We ran r2SCAN on HSE06 geometries on Co on Si's site in diamond cubic Si (space group Fd-3m) (charge -2, spin 3/2, about Td symmetry, nucleus: Si with 1 Co at 2.31 Å and 3 Si at 2.34 to 2.35 Å, 2.31 Å from the atom with the most spin, mean of 4 alike) (remark: sensitive to the k-mesh; rough, as it's sensitive to the k-mesh; the isotropic part lacks core polarization) and found that its Fermi-contact hyperfine coupling a for silicon-29 is -8.64 MHz and its axial component b of the ²⁹Si hyperfine tensor (A∥ = a + 2b) is -2.83 MHz.